At the HSE06 level, the (311) surface of TaW (Fd-3m, #227) (film 7.7 angstroms in thickness) (remark: doubtful: it includes the strain energy of another functional's geometry) shows a surface energy of 3.64 J/m².
According to PBEsol, the (110) surface of Au2AgZn (P4/mmm, #123) (film 4.2 angstroms in thickness) has a surface energy of 1.04 J/m².
At the PBEsol level, a P-for-O substitution (next to 2 Cu) in distrontium cuprate (Immm, #71) (1-in-15 replacement) shows a density of states within about 0.4 eV of the Fermi level of 0.216 states/eV per atom.
At the r2SCAN level, the (010) surface of BaMg5Pt2 (Immm, #71) (film 8.2 angstroms in thickness) (remark: doubtful) shows a density of states within about 0.2 eV of the Fermi level of 0.479 states/eV per atom.
According to r2SCAN+rVV10, I substituting for Te (next to 3 Sb) in GeSb2Se2Te2 (Cm) (1 in 12) has a substitution energy of 0.24 eV.
According to r2SCAN, S substituting for P (next to 4 In) in In5GaP4As2 (P-4m2) (1 in 8) has a computed widest gap near the Fermi level of 0.508 eV and a computed gap between filled and empty levels of 0.000 eV.
According to vdW-DF-C09, a Fe-for-Pt substitution (site 7 of 7) in Pt7NiSi8 (Pm, #6) (1-in-14 replacement) (remark: doubtful: it includes the strain energy of another functional's geometry) has a substitution energy of 0.22 eV.
At the r2SCAN+D3(BJ) level, InAlTe3 (Cmc21, #36) shows a density of 5.373 g/cm³, a mean distance to the nearest neighbour of 2.673 Å, a lattice constant a of 4.228 Å, a lattice constant b of 22.01 Å, a lattice constant c of 6.971 Å and a mean distance from Te to its nearest neighbour of 2.629 Å.
At the rSCAN level, A15 tungsten shows a density of states within about 0.4 eV of the Fermi level of 0.389 states/eV per atom.
According to PBEsol, Sr3Nb2O7 (I4/mmm) has a density of states within about 0.4 eV of the Fermi level of 0.228 states/eV per atom.
According to rVV10, Cu2TeBr6 (R-3, #148) has a mean electron effective mass of 0.47 electron masses.
At the r2SCAN+D3(BJ)-ATM level, the (010) surface of AgZnInSe3 (Cm) (8.3 Å film) shows an ionization potential of 5.80 eV.
According to PBEsol, the (110) surface of Sc2CrF8 (C2/m, #12) (film 5.1 angstroms in thickness) has an ionization potential of 5.55 eV.
According to r2SCAN+D3(BJ), the (11-20) surface of Sc2NS (P63/mmc, #194) (film 6.6 angstroms in thickness) has a density of states within about 0.2 eV of the Fermi level of 0.522 states/eV per atom.
At the mBJ level, a neutral F-site vacancy (site 1 of 2) in CaIrO3-type sodium nickel fluoride (30 atoms per supercell) (remark: not the ground state) shows a net spin moment of the cell of 11 μB and a largest spin moment on one atom of 1.865 μB.
At the r2SCAN+rVV10+SOC level, a Bi-for-Cd substitution (next to 2 S and 2 Se) in Cd4S3Se (P-4m2, #115) (1-in-16 replacement) shows a substitution energy of 2.46 eV.